At the LAK level, Ge1 Sn1 in P6₃/mmc shows a mean Fermi speed of 10.06 10⁵ m/s.

According to MEAM (force field), Fe5 Mn2 in R3̄m (uniaxial [0001] strain of +3%) has a volume of 12.1 Å^3/atom.

At the r2SCAN level, Al1 Ga1 In2 Sb4 in Pmm2 (+3% strain along the [010] axis, no transverse cell relaxation) shows a mean distance to the closest neighbouring atom of 2.743 angstrom, a shortest Al–neighbor distance in the first coordination shell of 2.707 angstrom and a distance from aluminum to the furthest atom in its first coordination sphere of 2.743 angstrom.

According to r2SCAN, Ac2ZnSn in Fm-3m (-1% biaxial strain in the (001) plane) has a volume of 32.2 Å^3/atom.